With HSE06, we obtain for Ti3Mo2Zn in Cmmm (remark: doubtful: it includes the strain energy of another functional's geometry) a formation energy from the elements of -0.13 eV atom⁻¹.